First-principles data

| Formula | System | Theory | Remark | Cl 2p3/2 binding energy shift relative to Cl bonded to Si in gas-phase SiCl<sub>2</sub> [eV] |
|---|---|---|---|---|
| amorphous SiO2 with 4.1 OH per nm² | Cl atom (in Cl2Si; bonded to Si; one of 2 alike) of reacted SiCl2 (inserted into a surface Si-O bond), coverage 0.69 per nm² | PBEsol ΔSCF on r2SCAN+rVV10 geometries | not checked against measurements; one small patch, and a learned potential made the glass; the surface is metastable, as it has a lower form; other products may be lower | -0.68 |